Relaxed structures from a DFT study of Si on P's site at the P core of the Lomer edge dislocation in InP (F-43m)

They can include metastable forms and reference structures, such as a clean host or a free molecule. Learned potentials proposed many of the starting structures, and made any amorphous part.

The defect in the dipole's cell (In280P279Si, charge -1), relaxed in r2SCAN:
560
Lattice="20.6708 -20.9767 -2.0937 20.6722 20.9767 2.0832 0 0 16.707" pbc="T T T"
In 20.714 -18.762 -0.006
P 22.871 -17.258 -0.006
P 18.749 -17.209 -0.005
In 21.259 -12.774 -0.006
In 25.394 -12.803 -0.007
In 17.201 -12.648 -0.004
In 13.125 -12.471 -0.004
P 23.346 -11.263 -0.006
P 27.554 -11.349 -0.007
P 19.28 -11.202 -0.004
P 11.022 -11.101 -0.003
P 15.224 -11.102 -0.004
In 8.951 -6.919 -0.002
In 13.092 -6.919 -0.004
In 17.189 -6.831 -0.004
In 21.201 -6.741 -0.006
In 25.359 -6.737 -0.007
In 29.584 -6.651 -0.008
In 33.803 -6.652 -0.009
P 11.022 -5.535 -0.003
P 6.933 -5.434 -0.002
P 15.111 -5.434 -0.004
P 19.127 -5.226 -0.005
P 23.238 -5.227 -0.006
P 27.416 -5.178 -0.007
P 35.971 -5.178 -0.009
P 31.694 -5.063 -0.008
In 9.652 -1.225 -0.003
In 12.391 -1.224 -0.003
In 1.565 -0.766 -0.001
In 5.723 -0.847 -0.002
In 16.32 -0.846 -0.005
In 20.479 -0.766 -0.006
In 24.693 -0.734 -0.007
In 38.694 -0.734 -0.011
In 28.986 -0.647 -0.016
In 34.402 -0.647 -0.017
P 20.229 -20.209 2.081
In 23.122 -15.783 2.083
In 18.997 -15.74 2.081
P 25.281 -14.312 2.082
P 21.11 -14.249 2.084
P 17.111 -14.081 2.085
In 19.294 -9.756 2.083
In 23.362 -9.76 2.082
In 27.549 -9.798 2.081
In 11.022 -9.698 2.083
In 15.217 -9.696 2.08
P 8.923 -8.324 2.086
P 13.121 -8.324 2.085
P 17.271 -8.252 2.083
P 25.451 -8.258 2.082
P 21.313 -8.22 2.083
P 29.622 -8.208 2.081
In 11.022 -4.127 2.085
In 7.063 -4.016 2.085
In 14.98 -4.016 2.084
In 18.9 -3.763 2.083
In 23.019 -3.739 2.082
In 27.269 -3.66 2.081
In 36.118 -3.66 2.079
In 31.694 -3.507 2.08
P 9.071 -2.576 2.085
P 12.972 -2.576 2.085
P 5.254 -2.279 2.087
P 16.789 -2.279 2.083
P 20.883 -2.221 2.083
P 25.049 -2.209 2.082
P 38.338 -2.209 2.079
P 29.367 -2.117 2.081
P 34.02 -2.117 2.08
In 8.506 2.008 2.086
In 13.538 2.008 2.084
In 4.217 2.181 2.088
In 17.828 2.181 2.083
In 22.001 2.215 2.083
In 26.089 2.247 2.082
In 37.299 2.248 2.078
In 29.939 2.792 2.081
In 33.451 2.791 2.079
P 11.022 3.208 2.086
P 6.463 3.612 2.087
P 15.581 3.612 2.084
P 19.845 3.718 2.084
P 23.967 3.767 2.083
P 27.785 4.056 2.081
P 35.603 4.057 2.08
Si 31.695 4.514 2.08
In 8.944 8.009 2.086
In 13.101 8.009 2.085
In 17.321 8.173 2.084
In 21.457 8.202 2.083
In 25.514 8.328 2.082
In 29.591 8.506 2.081
P 11.022 9.605 2.086
P 15.162 9.627 2.085
P 19.37 9.713 2.084
P 23.436 9.774 2.082
P 27.492 9.874 2.082
In 25.526 14.146 2.082
In 17.358 14.24 2.084
In 21.514 14.235 2.083
P 19.478 15.75 2.083
P 23.588 15.75 2.082
In 20.695 -18.762 4.17
P 22.857 -17.26 4.17
P 18.723 -17.209 4.17
In 21.26 -12.773 4.171
In 25.395 -12.804 4.17
In 17.203 -12.646 4.17
In 13.142 -12.427 4.182
P 23.347 -11.263 4.171
P 27.554 -11.349 4.17
P 19.282 -11.201 4.173
P 11.022 -11.087 4.18
P 15.244 -11.078 4.182
In 8.951 -6.917 4.172
In 13.093 -6.917 4.171
In 17.189 -6.831 4.17
In 21.201 -6.741 4.171
In 25.359 -6.736 4.17
In 29.584 -6.651 4.169
In 33.803 -6.651 4.168
P 11.021 -5.534 4.173
P 6.932 -5.432 4.174
P 15.111 -5.432 4.173
P 19.127 -5.226 4.171
P 23.238 -5.227 4.171
P 27.416 -5.178 4.169
P 35.971 -5.178 4.168
P 31.694 -5.063 4.169
In 9.652 -1.224 4.173
In 12.391 -1.224 4.173
In 1.565 -0.766 4.176
In 5.723 -0.847 4.175
In 16.32 -0.846 4.172
In 20.479 -0.766 4.171
In 24.693 -0.734 4.171
In 38.694 -0.734 4.168
In 28.986 -0.647 4.178
In 34.401 -0.646 4.176
P 7.935 0.618 4.174
P 14.109 0.618 4.172
P 3.753 0.736 4.175
P 18.291 0.737 4.171
P 22.486 0.768 4.169
P 26.704 0.823 4.169
P 36.684 0.824 4.166
P 30.577 1.363 4.174
P 32.811 1.365 4.174
In 11.022 4.803 4.174
In 6.653 5.104 4.176
In 15.392 5.103 4.173
In 19.594 5.193 4.172
In 23.719 5.236 4.169
In 27.716 5.51 4.154
In 35.672 5.511 4.153
In 31.694 5.819 4.174
P 8.921 6.443 4.175
P 13.124 6.442 4.174
P 17.435 6.665 4.173
P 21.605 6.728 4.172
P 25.604 6.895 4.17
P 29.59 7.158 4.196
P 33.798 7.158 4.195
In 11.023 11.169 4.174
In 15.168 11.179 4.173
In 19.354 11.216 4.172
In 23.422 11.221 4.17
In 27.499 11.28 4.166
P 17.265 12.719 4.173
P 25.444 12.724 4.169
P 13.094 12.769 4.174
P 21.402 12.756 4.171
In 19.697 17.238 4.172
In 23.816 17.213 4.17
P 21.832 18.756 4.171
In 37.27 2.255 6.249
In 29.931 2.762 6.245
In 33.457 2.762 6.246
P 20.226 -20.209 6.259
In 23.118 -15.785 6.259
In 18.994 -15.743 6.258
P 21.106 -14.251 6.259
P 25.278 -14.313 6.258
P 17.112 -14.079 6.26
In 19.295 -9.755 6.261
In 23.363 -9.761 6.259
In 27.548 -9.799 6.258
In 11.022 -9.683 6.263
In 15.224 -9.679 6.266
P 8.92 -8.315 6.265
P 13.123 -8.315 6.264
P 25.452 -8.258 6.258
P 17.28 -8.242 6.264
P 21.315 -8.219 6.26
P 29.622 -8.209 6.257
In 11.022 -4.125 6.26
In 7.063 -4.015 6.261
In 14.981 -4.014 6.26
In 18.9 -3.762 6.258
In 23.019 -3.739 6.26
In 27.265 -3.667 6.261
In 36.122 -3.667 6.259
In 31.694 -3.515 6.261
P 9.071 -2.574 6.261
P 12.973 -2.575 6.262
P 5.254 -2.278 6.263
P 16.79 -2.278 6.26
P 20.884 -2.22 6.259
P 25.049 -2.21 6.26
P 38.338 -2.21 6.256
P 29.365 -2.13 6.265
P 34.022 -2.129 6.263
In 8.503 2.007 6.263
In 13.541 2.007 6.261
In 4.208 2.181 6.264
In 17.837 2.181 6.259
In 22.021 2.215 6.258
In 26.118 2.254 6.253
P 11.022 3.207 6.262
P 6.457 3.611 6.263
P 15.587 3.61 6.261
P 19.859 3.717 6.26
P 23.993 3.767 6.258
P 27.82 4.075 6.251
P 35.568 4.076 6.25
P 31.694 4.488 6.281
In 8.944 8.009 6.263
In 13.101 8.009 6.262
In 17.321 8.173 6.261
In 21.456 8.203 6.26
In 25.512 8.33 6.256
In 29.574 8.549 6.267
P 11.022 9.605 6.262
P 15.162 9.627 6.262
P 19.369 9.713 6.261
P 23.434 9.775 6.259
P 27.472 9.898 6.267
In 25.527 14.146 6.256
In 17.358 14.24 6.261
In 21.514 14.235 6.26
P 19.478 15.75 6.26
P 23.588 15.75 6.259
In 20.695 -18.762 8.348
P 22.856 -17.26 8.347
P 18.723 -17.209 8.348
In 21.257 -12.776 8.348
In 25.393 -12.805 8.347
In 17.202 -12.646 8.349
P 27.553 -11.351 8.346
P 23.344 -11.265 8.347
P 19.28 -11.202 8.349
P 15.235 -11.087 8.349
In 17.194 -6.821 8.35
In 21.202 -6.741 8.348
In 25.358 -6.739 8.348
In 29.583 -6.655 8.347
In 33.804 -6.655 8.346
P 19.133 -5.22 8.349
P 23.239 -5.227 8.348
P 27.415 -5.182 8.349
P 35.972 -5.182 8.347
P 31.694 -5.069 8.348
In 16.322 -0.846 8.349
In 20.482 -0.766 8.348
In 24.695 -0.733 8.347
In 38.692 -0.733 8.343
In 28.979 -0.646 8.345
In 34.409 -0.646 8.344
P 14.109 0.617 8.35
P 18.293 0.736 8.348
P 22.489 0.768 8.347
P 26.706 0.829 8.346
P 36.681 0.829 8.342
P 30.578 1.379 8.346
P 32.81 1.38 8.346
In 15.394 5.103 8.349
In 19.598 5.191 8.348
In 23.723 5.233 8.346
In 27.707 5.507 8.34
In 35.681 5.508 8.339
P 17.438 6.663 8.349
P 21.61 6.726 8.348
P 25.604 6.897 8.346
P 29.589 7.148 8.35
P 33.799 7.148 8.349
In 19.353 11.215 8.349
In 23.421 11.222 8.347
P 17.264 12.718 8.349
P 25.436 12.734 8.35
P 21.401 12.757 8.349
In 19.697 17.237 8.349
In 23.816 17.215 8.346
P 21.832 18.757 8.347
In 13.133 -12.438 8.35
P 11.022 -11.086 8.351
In 8.95 -6.91 8.351
In 13.094 -6.909 8.35
P 11.021 -5.528 8.351
P 6.93 -5.428 8.351
P 15.114 -5.428 8.35
In 9.652 -1.225 8.35
In 12.392 -1.225 8.351
In 1.562 -0.766 8.353
In 5.722 -0.846 8.352
P 7.934 0.617 8.351
P 3.751 0.736 8.353
In 11.022 4.803 8.351
In 6.651 5.103 8.352
In 31.694 5.834 8.355
P 8.92 6.441 8.351
P 13.125 6.441 8.35
In 11.023 11.168 8.351
In 15.168 11.178 8.35
In 27.491 11.297 8.352
P 13.094 12.768 8.35
P 20.225 -20.208 10.438
In 23.118 -15.785 10.436
In 18.994 -15.743 10.438
P 21.106 -14.251 10.437
P 25.278 -14.313 10.435
P 17.112 -14.079 10.438
In 19.295 -9.755 10.437
In 23.362 -9.762 10.435
In 27.548 -9.801 10.434
In 11.022 -9.683 10.438
In 15.224 -9.679 10.432
P 8.92 -8.315 10.438
P 13.123 -8.315 10.436
P 25.451 -8.261 10.435
P 17.28 -8.242 10.435
P 21.314 -8.22 10.436
P 29.621 -8.212 10.434
In 11.022 -4.125 10.441
In 7.063 -4.014 10.441
In 14.981 -4.014 10.44
In 18.901 -3.761 10.439
In 23.02 -3.738 10.436
In 27.267 -3.663 10.435
In 36.121 -3.664 10.433
In 31.694 -3.512 10.434
P 9.071 -2.574 10.44
P 12.973 -2.574 10.441
P 5.253 -2.278 10.441
P 16.791 -2.277 10.438
P 20.885 -2.219 10.437
P 25.051 -2.208 10.436
P 38.336 -2.208 10.432
P 29.367 -2.119 10.434
P 34.02 -2.119 10.433
In 8.502 2.007 10.44
In 13.542 2.007 10.438
In 4.207 2.181 10.441
In 17.838 2.181 10.437
In 22.021 2.214 10.436
In 26.115 2.252 10.436
In 37.273 2.253 10.432
In 29.921 2.76 10.434
In 33.467 2.76 10.434
P 11.022 3.207 10.439
P 6.457 3.611 10.44
P 15.588 3.61 10.438
P 19.86 3.716 10.437
P 23.993 3.767 10.436
P 27.815 4.077 10.434
P 35.573 4.078 10.433
P 31.694 4.476 10.434
In 8.943 8.008 10.439
In 13.102 8.008 10.438
In 17.323 8.171 10.437
In 21.459 8.201 10.436
In 25.514 8.33 10.435
In 29.583 8.538 10.435
P 11.022 9.603 10.439
P 15.163 9.625 10.438
P 19.371 9.711 10.437
P 23.436 9.775 10.435
P 27.481 9.889 10.435
In 17.359 14.238 10.439
In 21.513 14.236 10.437
In 25.521 14.156 10.435
P 19.477 15.75 10.438
P 23.583 15.756 10.436
In 20.695 -18.761 12.527
P 22.857 -17.26 12.525
P 18.723 -17.208 12.527
In 21.26 -12.774 12.525
In 25.395 -12.804 12.523
In 17.203 -12.646 12.529
In 13.142 -12.428 12.518
P 27.554 -11.35 12.523
P 23.346 -11.263 12.524
P 19.282 -11.202 12.525
P 11.022 -11.087 12.521
P 15.244 -11.078 12.517
In 8.951 -6.917 12.53
In 13.093 -6.917 12.529
In 17.189 -6.831 12.529
In 21.201 -6.741 12.524
In 25.357 -6.739 12.522
In 29.583 -6.655 12.521
In 33.804 -6.655 12.521
P 11.021 -5.534 12.528
P 6.932 -5.432 12.529
P 15.111 -5.432 12.528
P 19.127 -5.226 12.526
P 23.238 -5.227 12.524
P 27.414 -5.182 12.52
P 35.972 -5.182 12.519
P 31.694 -5.069 12.519
In 9.652 -1.224 12.528
In 12.391 -1.224 12.529
In 1.562 -0.765 12.531
In 5.722 -0.846 12.53
In 16.322 -0.846 12.527
In 20.482 -0.765 12.526
In 24.695 -0.733 12.525
In 38.692 -0.733 12.521
In 28.979 -0.646 12.523
In 34.409 -0.646 12.522
P 7.934 0.618 12.529
P 14.109 0.618 12.527
P 3.751 0.737 12.53
P 18.293 0.737 12.526
P 22.49 0.768 12.525
P 26.706 0.829 12.526
P 36.681 0.829 12.522
P 30.578 1.379 12.521
P 32.81 1.38 12.521
In 11.022 4.803 12.527
In 6.651 5.103 12.529
In 15.394 5.103 12.526
In 19.598 5.192 12.526
In 23.722 5.233 12.526
In 27.707 5.507 12.529
In 35.681 5.508 12.528
In 31.694 5.834 12.512
P 8.919 6.442 12.528
P 13.125 6.441 12.527
P 17.438 6.663 12.526
P 21.61 6.726 12.525
P 25.604 6.897 12.524
P 29.589 7.147 12.519
P 33.799 7.148 12.518
In 11.023 11.166 12.527
In 15.168 11.176 12.526
In 19.354 11.214 12.525
In 23.421 11.221 12.524
In 27.491 11.297 12.518
P 17.265 12.715 12.526
P 25.436 12.734 12.521
P 13.095 12.765 12.527
P 21.401 12.756 12.525
In 19.696 17.238 12.526
In 23.815 17.215 12.527
P 21.83 18.758 12.526
P 20.229 -20.209 14.615
In 23.122 -15.783 14.612
In 18.997 -15.74 14.616
P 25.28 -14.312 14.612
P 21.11 -14.249 14.612
P 17.111 -14.081 14.614
In 19.294 -9.756 14.615
In 23.362 -9.761 14.612
In 27.548 -9.799 14.611
In 11.022 -9.698 14.619
In 15.217 -9.696 14.619
P 8.923 -8.324 14.617
P 13.121 -8.324 14.616
P 17.272 -8.252 14.616
P 25.451 -8.258 14.612
P 21.313 -8.22 14.613
P 29.621 -8.209 14.611
In 11.022 -4.127 14.616
In 7.063 -4.016 14.617
In 14.98 -4.016 14.616
In 18.899 -3.763 14.614
In 23.019 -3.74 14.612
In 27.265 -3.667 14.608
In 36.122 -3.667 14.606
In 31.694 -3.515 14.606
P 9.071 -2.576 14.616
P 12.972 -2.576 14.616
P 5.254 -2.279 14.618
P 16.789 -2.279 14.614
P 20.883 -2.221 14.613
P 25.049 -2.21 14.611
P 38.338 -2.21 14.608
P 29.365 -2.13 14.604
P 34.022 -2.13 14.603
In 8.503 2.008 14.617
In 13.542 2.008 14.615
In 4.208 2.182 14.619
In 17.837 2.182 14.614
In 22.021 2.215 14.615
In 26.118 2.254 14.619
In 37.271 2.255 14.615
In 29.931 2.762 14.622
In 33.458 2.762 14.621
P 11.022 3.208 14.616
P 6.457 3.611 14.617
P 15.587 3.611 14.615
P 19.859 3.717 14.614
P 23.993 3.768 14.615
P 27.819 4.075 14.618
P 35.569 4.076 14.616
P 31.694 4.487 14.586
In 8.944 8.008 14.616
In 13.101 8.008 14.615
In 17.321 8.172 14.614
In 21.457 8.202 14.613
In 25.513 8.33 14.615
In 29.574 8.549 14.602
P 11.022 9.604 14.616
P 15.162 9.626 14.615
P 19.369 9.713 14.614
P 23.434 9.775 14.612
P 27.472 9.898 14.603
In 25.527 14.146 14.614
In 17.359 14.237 14.613
In 21.515 14.235 14.613
P 19.478 15.749 14.613
P 23.588 15.75 14.614
P 7.935 0.617 16.705
P 14.108 0.618 16.704
P 3.753 0.736 16.707
P 18.291 0.736 16.703
P 22.485 0.767 16.703
P 26.704 0.823 16.702
P 36.684 0.824 16.698
P 30.577 1.364 16.694
P 32.811 1.364 16.692
In 11.022 4.803 16.704
In 6.653 5.104 16.705
In 15.392 5.104 16.703
In 19.594 5.194 16.702
In 23.719 5.236 16.703
In 27.716 5.51 16.715
In 35.672 5.511 16.713
In 31.693 5.818 16.693
P 8.921 6.443 16.705
P 13.124 6.442 16.704
P 17.435 6.665 16.703
P 21.605 6.728 16.701
P 25.604 6.895 16.7
P 29.589 7.158 16.673
P 33.797 7.158 16.672
In 11.023 11.168 16.704
In 15.168 11.178 16.703
In 19.354 11.215 16.703
In 23.422 11.221 16.701
In 27.499 11.28 16.704
P 17.265 12.718 16.703
P 25.444 12.724 16.702
P 13.094 12.767 16.704
P 21.402 12.756 16.702
In 19.697 17.237 16.702
In 23.816 17.213 16.701
P 21.833 18.756 16.701
